At the DFT-PBEsol level, the francium zinc arsenide Fr4ZnAs2 in R-3m (remark: without LO-TO splitting) shows an ω_max(Γ) of 317 cm⁻¹. At the PET-OMAD-S (machine-learned potential) level, intermetallic MgScCu3Ag in R3m (remark: without LO-TO splitting) shows an ω_max(Γ) of 294 cm⁻¹. According to PET-OMat-S+D3(BJ) (machine-learned potential), Zn2Ge2P3Sb in C2 (remark: without LO-TO splitting) has an ω_max(Γ) of 374 cm⁻¹. At the DFT (r2SCAN) level, Ge3Sn3C2 in R3m (remark: without LO-TO splitting) shows an ω_max(Γ) of 740 cm⁻¹. At the CHGNet 0.3.0+D3(BJ) (machine-learned potential) level, HfZr4S3Se7 in P3m1 (remark: without LO-TO splitting) shows an ω_max(Γ) of 295 cm⁻¹. According to MACE-MPA-0 (machine-learned potential), SnHg4Se4Te in I-4m2 (remark: without LO-TO splitting) has an ω_max(Γ) of 136 cm⁻¹. According to PET-MAD-S 1.6 (machine-learned potential), intermetallic TiPtAuLi in I-4m2 (remark: without LO-TO splitting) has an ω_max(Γ) of 379 cm⁻¹. At the DFT (r2SCAN) level, phi-AgIn2 (2 GPa) (remark: without LO-TO splitting) shows an ω_max(Γ) of 176 cm⁻¹. At the PET-OMAD-S (machine-learned potential) level, the indium aluminum arsenide In5AlAs6 in Pmm2 (remark: without LO-TO splitting) shows an ω_max(Γ) of 331 cm⁻¹. At the DFT-PBEsol level, Hf2MoN3 in Immm (remark: without LO-TO splitting) shows an ω_max(Γ) of 548 cm⁻¹. According to MACE-MPA-0 (machine-learned potential), Cu2CdSnSTe3 in Cm (at 1.5 GPa) (remark: without LO-TO splitting) has an ω_max(Γ) of 280 cm⁻¹. According to vdW-DF-cx, Sc2S in P-3m1 (remark: without LO-TO splitting) has an ω_max(Γ) of 346 cm⁻¹. At the DFT-PBEsol level, intermetallic Ba2LiCu in P4/mmm (remark: without LO-TO splitting) shows an ω_max(Γ) of 217 cm⁻¹. According to HSE06+D3(BJ), the gold fluoride AuF2 in Cmce (uniaxial [001] strain of +2%, laterally clamped) (remark: without LO-TO splitting) has an ω_max(Γ) of 510 cm⁻¹. According to DFT-PBEsol, In4AsSb3 in Pmm2 (+2% biaxial strain in the (001) plane) (remark: doubtful: differences from other cells or methods may come from unequal k-meshes, smearings or other settings; without LO-TO splitting) has an ω_max(Γ) of 196 cm⁻¹. At the DFT-PBEsol level, the lanthanum copper tin sulfide LaCuSnS3 in P2_1/m (remark: without LO-TO splitting) shows an ω_max(Γ) of 289 cm⁻¹.